Computed values

## TaSi (P213)
r²SCAN results
states at the Fermi level: 0.30 per eV per atom

## NaCaHoH6 (P-6)
r²SCAN results
volume: 11.2 Å³/atom